DFT results

compound; system; theory; remark; Si–P separation averaged over 4 neighbours of the defect's silicon atom (64-site supercell, single-k-point sampling) [Å]; Mg–P separation averaged over 4 neighbours of the defect's magnesium atom (64-site supercell, single-k-point sampling) [Å]
zinc-blende InP; defect pair of a Si-on-In substitution and a Mg-on-In substitution, defect charge 0, Cs point symmetry; PBEsol at r2SCAN's lattice; further local modes may be missing; 2.318; 2.545